Simulation summary

Within r²SCAN+rVV10, the etch step (*NH)2(*O)Si(OH) + HCl(g) → (*NH)2(*O)SiCl + H2O(g) (HCl replacing OH) on amorphous Si2N2O with surface concentrations [NH2] = 1.7 nm⁻², [OH] = 3.4 nm⁻² and [NH] = 3.4 nm⁻² (at the Si that starts bonded to O at 1.62, O at 1.66, N at 1.70 and N at 1.73 Å, whose 1.62 Å bond breaks, 1.18 nm² cell) (remark: one patch of a glass that a learned potential made; one site of one small amorphous model; the surface is metastable, as it has a lower form) is found to have a ΔZPE (separated reactants → TS) of 0.13 eV.
Within PBEsol, a single Mo adatom at a B step (with a triangular microfacet) of Zr(0001) (remark: the same calculation in r2SCAN+rVV10 missed its lab check on metal adatoms; one such structure, met by chance) is found to have an adsorption energy of the atom from vacuum, after it has incorporated into or reconstructed the surface of -6.867 eV.
Within HSE06, a near-interface Si vacancy at nitrided SiO2 on the polar faces of 4H-SiC (6.4 Å into the 4H-SiC from interface 2, the C face, (000-1), of 4H-SiC against nitrided SiO2, at a site bonded to 4 C) (remark: one site in one model; one charge is only metastable; this method missed its lab check) is found to have a vertical -3 → -4 trap level referenced to the VBM of 4H-SiC of 3.59 eV, a relaxation energy after the vertical transition from charge -3 to -4 of 0.42 eV, a vertical -4 → -3 trap level referenced to the VBM of 4H-SiC of 2.80 eV, a relaxation energy after the vertical transition from charge -4 to -3 of 0.36 eV and a configuration coordinate displacement ΔQ for the -3/-4 transition of 0.9 amu^½ Å.
Within r²SCAN+rVV10//rev-vdW-DF2, the reaction Ti(CH3CH(CH3)O)4* → Ti(CH3CH(CH3)O)3(CH3C(CH3)O)* + H* on Si-terminated C54-TiSi2(111) precovered with 13.2 H per nm² (1.82 nm² cell) (remark: the same calculation in rev-vdW-DF2 missed its lab check on clean surfaces' barriers; the surface itself rearranges; the layer has a lower arrangement that the search missed; the layer rearranges into a higher form than its reference, and a lower one may exist; the search may have missed a lower arrangement of the layer; may include a further rebuilding of the surface) is found to have a forward barrier E_a,fwd, referenced to the adsorbed reactant of 1.84 eV.
Within r²SCAN+rVV10//rev-vdW-DF2, the elementary step IrCl(CO)3* → IrCl(CO)2* + CO* over Ir(111) in the presence of 3.9 preadsorbed C2H5 species per nm² (1.03 nm² cell) (remark: the same calculation in rev-vdW-DF2 missed its lab check on clean surfaces' barriers; the layer rearranges into a higher form than its reference, and a lower one may exist; an adsorbed state may be short-lived; it may split as it lands) is found to have a forward barrier E_a,fwd, referenced to the adsorbed reactant of 0.24 eV.
V_P + F near the interface of In0.5Ga0.5As strained to the in-plane lattice of InP(001) (2.3 Å into the InP from interface 1) was studied in HSE06 (remark: one site in one model; includes a wider rearrangement of the stack; its depth differs with its charge; not checked against measurements), where its binding energy E_b referenced to an isolated F atom, positive for a bound state, with the defect charge unchanged at -1 equals 4.28 eV.
Within r²SCAN ΔSCF on r²SCAN+rVV10 geometries, an O atom (bonded to P, and to Cu of the surface) of intact adsorbed POCl3 on adsorbate-free Cu (111) facet (coverage 1.14 per nm²) (remark: its lab check passed, but had no case like this; at best metastable, as a reacted form is lower) is found to have an E_B(O 1s) (E_F = 0, calibrated to one experimental line) of 532.00 eV.
Within HSE06, Zn-on-Hf substitutional defect near the amorphous HfO2/amorphous InGaZnO4 heterointerface (5.5 Å into the amorphous HfO2 from interface 2, at a site bonded to 7 O) (remark: one site in one model; a metastable level; this method missed its lab check; includes rebonding) is found to have a charge transition level above the a-InGaZnO4 VBM for -1 → -2, at the fixed geometry of the initial charge state of 3.20 eV, a relaxation energy after the vertical transition from charge -1 to -2 of 1.86 eV and a configuration coordinate displacement ΔQ for the -1/-2 transition of 13.6 amu^½ Å.
SiN(C(CH3)(NCH3))(CH3) adsorbed on Ni/Si-terminated NiSi(010) (axes b < a < c) was studied in rev-vdW-DF2, where its nearest-neighbour N_ads–Si_surf distance equals 1.88 Å, its nearest-neighbour Si_ads–Ni_surf distance equals 2.20 Å, its shortest Si_ads–Si_surf distance equals 2.35 Å, its maximum C-N bond length within the adsorbate equals 1.47 Å, its d(C–C) in the adsorbate equals 1.50 Å and its N-Si bond length of the adsorbed species equals 1.83 Å.
Within r2SCAN, a Cl atom occupying a S lattice site paired with H in an interstitial position in 2H-WS2 (2H polytype, at the measured lattice, charge -1, Cs symmetry, local vibrational mode: the highest of 5, mainly a stretch of W-H) is found to have a mode kinetic energy fraction on the defect H of 0.99 and a vibration angle of the defect's H atom with respect to the c-axis of 74 degrees.
Al diffusion along the Cu(111)/Ru(0001) coincidence interface (matched at 13:12 surface cells, rotated by 16.1°, Ru strained by -2.7% and -2.7%) was studied in r2SCAN (remark: this method missed its lab check; an idealized interface), where its relative energy of substitutional Al, referenced to the most stable Al state there equals 0.00 eV, its energy of the Al_Cu–v_Cu pair above the most favourable Al configuration there equals 0.74 eV and its relative stability of the Al interstitial/interstitialcy (energy above the lowest-energy Al state there) equals 2.06 eV.
Within r²SCAN on r²SCAN+rVV10 geometries, a Br atom (bonded to In; accepting an H bond from O; one of 3 alike) of intact adsorbed InBr3 on α-cristobalite SiO2(101) with 4.9 single silanols per nm² (coverage 0.61 per nm²) is found to have a net Bader charge of the bromine atom in the ground state of -0.52 e, a Bader charge on core-ionised Br, counting the hole's positive charge of 0.16 e, a change in adsorbate Bader electron population from the ground state to the core-hole state (overestimates electron transfer) of 0.09 and a full span of initial-state Br 3d5/2 XPS shifts within the set of like atoms (highest − lowest) of 0.30 eV.
A Si atom occupying a B lattice site paired with a Si atom occupying a B lattice site in cubic BN (in its lowest form at each charge) was studied in HSE06 (remark: not checked against measurements), where its transition level ε(+/0) measured from the VBM equals 4.38 eV, its pressure coefficient of the (+1/0) transition level relative to the valence band maximum equals 4 meV/GPa and its d[E_C − ε(+1/0)]/dP equals -1 meV/GPa.
Within HSE06, an Al vacancy near the interface of a SiO2 layer on the polar faces of Al0.25Ga0.75N (3.9 Å into the Al0.25Ga0.75N from interface 2, the N face, (000-1), of Al0.25Ga0.75N against SiO2, at a site bonded to 4 N, Fermi level at the VBM of Al0.25Ga0.75N, against fcc Al) (remark: one site in one model; not converged with the cell's size; an unsure charge correction; a hybrid's energy for a metal is a doubtful reference; not checked against measurements) is found to have a formation energy, charge state -3 of 15.03 eV.
Within r²SCAN+rVV10, the ligand transfer F* + SiFCl3 → Cl* + SiF2Cl2, which hands Cl to a top Al atom (originally bonded to 3 O and 3 F) on fluorinated α-phase Al2O3(0001) with 15.3 F per square nanometre (1.37 nm² cell) (remark: this method missed its lab check on barriers; a surface atom is also pulled from its site) is found to have an energy barrier from the adsorbed state of 3.19 eV, a transition-state energy relative to the separated reactants of 2.88 eV, a backward barrier from the adsorbed product state of 1.04 eV and an overall activation barrier including product desorption (maximum energy increase from any state to a subsequent one) of 3.19 eV.
Within HSE06 on r²SCAN geometries, an O atom (bonded to 2 In and 1 Ga; 3.18 Å from the defect) at interstitial H (charge +1; as a hydroxyl; nearest metals Ga at 2.5 Å, In at 2.6 Å, In at 2.6 Å, In at 2.8 Å and Zn at 3.2 Å) in amorphous In-Ga-Zn-O (In:Ga:Zn = 2:3:1) (remark: such values missed their lab check; a learned potential made the glass; includes a lasting rearrangement of the glass) is found to have a nuclear quadrupole coupling constant C_Q of ¹⁷O of 5.61 MHz.
Within r²SCAN molecular dynamics, the recoil ejection of Cl from the surface of Cl-modified Pt(111) (1.2 Cl nm⁻² added to the bare surface) (kick along the outward normal to the Cl atom, which has 3 Cl-Pt bonds to the surface and is outermost, 0.80 nm² cell at 0 K, one trajectory after a recoil of 3.014 eV) is found to have a magnetization integrated over the atomic spheres of the Cl at 14.49 fs of 0.05 Bohr magnetons, a magnetization integrated over the atomic spheres of the Cl at 27.71 fs of 0.09 Bohr magnetons, a magnetization integrated over the atomic spheres of the Cl at 47.81 fs of 0.25 Bohr magnetons, a magnetization integrated over the atomic spheres of the Cl at 73.92 fs of 0.45 Bohr magnetons and a magnetization integrated over the atomic spheres of the Cl at 105.18 fs of 0.52 Bohr magnetons.
An O atom (neighbours Ga at 1.82 Å (which has 4 O), Ga at 1.89 Å (5 O), Ga at 1.97 Å (6 O)) in amorphous InGaO_x (In/Ga = 1/5) (defect-free, quenched sample 7, 1 eV broadening, energy scale calibrated to ZnO's measured peak) was studied in r²SCAN with a full core hole (remark: not checked against measurements; a learned potential made the glass), where its absolute height of the 1st of 4 peaks in the oxygen K-edge absorption spectrum equals 0.89 Mb, its O K-edge XAS peak cross-section (peak 2 of 4) equals 0.89 Mb, its O K-edge absorption cross section at the 3rd of 4 peaks equals 0.85 Mb and its maximum cross-section of the 4th of 4 peaks in the O K-edge absorption spectrum equals 0.41 Mb.
the aqueous cleavage of the B-O bond of [BF3-OSiH3]⁻ (a cluster model of borosilicate glass) by water (helped by H3PO4) (3 further explicit waters, etchant at 1 mol/L, direct path with no adduct) was studied in ωB97M-V/SMD//B3LYP-D4 (remark: this method missed its lab check), where its gas-phase electronic component of the free-energy barrier at 25 °C equals 35.5 kJ/mol, its implicit solvation contribution to the free energy barrier at 25 °C equals 35.9 kJ/mol, its ΔZPE term of the free-energy barrier ΔG‡ at 25 °C equals 2.4 kJ/mol, its thermal enthalpy contribution to ΔG‡ at 25 °C equals 4.9 kJ/mol and its entropic component of the activation free energy (−TΔS, 25 °C) equals 42.5 kJ/mol.
The reaction O-H* + Sn(NMe2)4 → O-Sn(NMe2)3* + HNMe2 (first ligand exchange) on hydroxylated anatase TiO2(001), with 4.7 terminal OH per nm² (1.28 nm² cell) was studied in RPBE//r²SCAN+rVV10 (remark: not checked against measurements; other bonds change too), where its reaction energy from separated reactants to separated products equals -0.68 eV, its energy change from separated reactants to products still adsorbed on the surface equals 0.10 eV and its energy cost of desorbing the gaseous product from the surface equals -0.79 eV.
Within LC-ωPBE-D3(BJ)/SMD//B3LYP-D4, the aqueous reaction HF + SiF3(SbH2) → SiF4 + SbH3 (undissociated molecules at 1 mol/L in pure water, no explicit solvent) (remark: checked against only a few measurements; the continuum hydrates HF too weakly) is found to have a ΔG at 25 °C of -86.8 kJ/mol.
Within r²SCAN+rVV10, octafluorocyclobutane adsorbed on GaN(0001), with NH2 on three in four of the top Ga atoms and NH3 on the rest (coverage 0.95 per nm², intact) (remark: the slab has an unscreened polarization field) is found to have a shortest adsorbate-surface F(ads)···H(surf) contact (non-bonded) of 2.53 Å.
Within r2SCAN, P in an interstitial position in ZrSi2 (Cmcm, no. 63) (another low site, P takes a site of Si and pushes that atom out, P next to 3 Si and 4 Zr, host Si displaced off the lattice sites, 0.36 Å from the nearest ideal Si site) is found to have a shortest phosphorus-silicon distance of 2.30 Å and a shortest phosphorus-zirconium distance of 2.63 Å.
gaseous MgCp(NEt2) (name: (cyclopentadienyl)(diethylamido)magnesium) was studied in ωB97X-D3(BJ), where its central atom–ligand distance d(Mg–C) equals 2.312 Å, its Mg–N separation equals 1.906 Å and its θ(Cp-Mg-N) equals 180 degrees.
A Mn atom occupying a Si lattice site in zinc-blende Si0.5Ge0.5 (an ordered alloy, charge -2, spin 5/2, about Td symmetry, nucleus: Si with 4 Ge at 2.39 to 2.40 Å, 7.88 Å from the atom with the most spin, mean of 12 alike) was studied in PBEsol on HSE06 geometries (remark: the isotropic part lacks core polarization), where its isotropic hyperfine interaction with the ²⁹Si nucleus equals -1.36 MHz and its ²⁹Si anisotropic HFCC A_aniso (A∥ = A_iso + 2A_aniso) equals -0.25 MHz.
A Zn atom (bonded to 3 O and 1 H; to 3 O without the defect; 1.79 Å from the defect) at an O vacancy with one H 2.9 Å away (charge -1; as H on metal; the missing O was bonded to 1 Ga and 3 Zn; the metals nearest to the vacant site are Zn at 1.7 Å, Ga at 1.7 Å, Zn at 1.7 Å, Zn at 2.6 Å and Zn at 2.9 Å) in amorphous In-Ga-Zn-O (In:Ga:Zn = 1:3:6) was studied in r2SCAN (remark: not checked against measurements; a learned potential made the glass; metals trap two of the electrons, and in HSE06 such forms are almost never as stable as charge +1; without the cell's charged background, about 0.2 eV higher per unit of positive charge; with the core hole its sign may differ), where its initial-state Zn 1s core-level shift (CLS) from the mean Zn binding energy in the defect-free film equals 0.18 eV and its initial-state contribution to the Zn 1s binding energy shift, referenced to the same atom with no defect present equals -0.65 eV.
Within r2SCAN, He trapped at a vacancy of Si in TiSi (Pnma, no. 62) (He next to 3 Ti) (remark: rough, from a coarse k-mesh) is found to have a relaxation volume of -0.7 Å3.
N on O's site near the interface of amorphous HfO2 on amorphous In3GaZn2O8 (0.5 Å into the amorphous HfO2 from interface 1, at a site bonded to 2 Hf + 1 In + 1 Zn) was studied in HISS (remark: one site in one model; a metastable level in HSE06; not converged with the cell's size; the same calculation in HSE06 missed its lab check), where its thermodynamic transition level ε(+2/-1) relative to the valence band maximum of amorphous In3GaZn2O8 equals 1.78 eV.
Within r²SCAN+rVV10, a Cl atom (in Cl3Si; bonded to Si) of the adsorbed product of the step SiCl3* → SiCl2* + Cl* (earlier: Si2Cl6 dissociates at its bond to SiCl3; SiCl3 = trichlorosilyl) on bare (-111) surface of monoclinic ZrO2 (coverage 0.75 per nm²) (remark: the product may have lower forms) is found to have a bonded Cl–Si distance of 2.06 Å and a height along the surface normal, measured from the adsorbate-free slab's topmost heavy atom of 3.4 Å.
A surface Si atom (bonded to 3 Si, and to Zr of the adsorbate; 0.3 Å above the adsorbate-free surface's top heavy atom) beside reacted ZrCl4 (split into Cl3Zr (on Si) and Cl (on Si)) on bare Si(111), with adatoms and rest atoms (2×2) (coverage 0.65 per nm²) was studied in PBEsol ΔSCF on r²SCAN+rVV10 geometries (remark: its lab check passed, but had no case like this; the real surface's full reconstruction is left out; other products may be lower), where its Si 2p3/2 binding energy (referenced to the vacuum level of the adsorbate-free surface, calibrated to one measured line) equals 104.57 eV and its Si 2p3/2 core-level shift with respect to the substrate line equals 0.35 eV.
An O atom (bonded to 1 Ga and 2 Zn; 3.48 Å from the defect) at an O vacancy holding two H (charge 0; as two H on metals; the missing O was bonded to 4 Zn; nearest metals Zn at 1.6 Å, Zn at 1.8 Å, Zn at 2.3 Å, Zn at 2.6 Å and Zn at 3.4 Å) in amorphous GaZnO_x (Ga/Zn = 1/2) was studied in r2SCAN (remark: not checked against measurements; a learned potential made the glass; with the core hole its sign may differ), where its initial-state O 1s core-level shift (CLS) from the mean O binding energy in the defect-free film equals 0.08 eV and its initial-state contribution to the O 1s binding energy shift, referenced to the same atom with no defect present equals -0.01 eV.
Within r2SCAN, an O atom (bonded to 4 In; 3.57 Å from the defect) at an O vacancy holding one H (charge +1; as H on metal; the missing O was bonded to 4 In; nearest metals In at 2.2 Å, In at 2.3 Å, In at 2.3 Å, In at 2.4 Å and In at 3.6 Å) in amorphous InGaO_x (In/Ga = 3/1) (remark: not checked against measurements; a learned potential made the glass; without the cell's charged background, about 0.2 eV higher per unit of positive charge; with the core hole its sign may differ) is found to have an initial-state O 1s core-level shift (CLS) from the mean O binding energy in the defect-free film of 0.10 eV and an initial-state contribution to the O 1s binding energy shift, referenced to the same atom with no defect present of -0.36 eV.